Formula  Symmetry  Method  Remark  Hole eff. mass (directional harmonic avg.) [m_0]
orthorhombic Ba2SrTi3O9  Amm2  DFT (PBE)  doubtful  1.179